Calculated properties

| formula | system | functional | slab thickness between the outermost non-H nuclei [Å] | minimum interatomic distance excluding H atoms [Å] |
|---|---|---|---|---|
| hexagonal diamond Si | (11-20) facet, H-capped slab of thickness 7.6 Å | LDA | 5.680 | 2.331 |